Calculated properties

formula  symmetry  method  result
MnCoZn  I4mm, No. 107  DFT (r2SCAN)  Co NQCC (absolute value) 12.7 MHz; highest Co NQR frequency 2.73 MHz; EFG Vzz (Zn) -1.98 ×10²¹ V/m²; (Vxx − Vyy)/Vzz at the Zn site 0.00; Zn NQCC (absolute value) 5.84 MHz; highest Zn NQR frequency 1.75 MHz
C5H10N3O4P  P-1, No. 2  DFT (r2SCAN)  r2SCAN band gap without spin-orbit coupling 3.39 eV
YMgPdAu  F-43m  DFT (r2SCAN)  interband contribution to ε2 at 3 eV 5.4; interband contribution to ε2 at 5 eV 5.7
Y3CoNi2  Pnma, No. 62  DFT (r2SCAN)  heat of formation -0.22 eV/atom
Mn7(HPO4)4(PO4)2  P-1, No. 2  r2SCAN+U  density of states effective mass for electrons 0.31 m_e; CB effective density of states at room temperature 4.3e+18 per cm³; separation between the lowest conduction band and the next one of the same spin 0.94 eV; exchange splitting between the conduction band minima of the two spin channels 0.14 eV; mh 5.0 m_e; hole density-of-states effective mass 5.9 m_e
Cs2CaVBr6  R-3m, No. 166  r2SCAN+U+rVV10  ab-plane effective electron mass 14 m_e
Li7H5O  Cmcm, No. 63  DFT (r2SCAN)  ⟨q_Bader⟩(Li) 0.87 e; ⟨q_Bader⟩(O) -1.73 e; ⟨q_Bader⟩(H) -0.87 e
CsPbNbS4  P21/m, No. 11  r2SCAN+rVV10 shifted to the HSE06 gap  direct optical absorption onset E_onset at 1 μm⁻¹ 3.18 eV; computed absorption threshold measured from the band-gap energy 0.18 eV; direct optical absorption onset E_onset at 10 μm⁻¹ 3.30 eV; direct contribution to the absorption coefficient at 589 nm 0.00 per μm; ideal solar cell efficiency for a 0.5 μm thick absorber with direct absorption only 2.7 %